Calculated properties

## Br-covered Mo(110) at a coverage of 1.2 Br atoms/nm², starting from the clean surface, surface unit cell of 0.84 nm²
r2SCAN+rVV10 results
remark: from a provisional projection
mean ICOHP of the intact back bonds to Mo before the modification (surface Mo bonded to 1 Br of the added atoms): -2.27 eV
mean ICOHP of the intact back bonds to Mo after the modification (surface Mo bonded to 1 Br of the added atoms): -2.12 eV